Co-Ni-Ir-Al compound Co2Ni2IrAl5 (space group C2/m) / r2SCAN / density: 7.796 g/cm³ / mean distance to the nearest neighbour: 2.460 Å / lattice constant a: 11.99 Å / lattice constant b: 4.116 Å / lattice constant c: 5.009 Å / β of the conventional cell: 104.3 °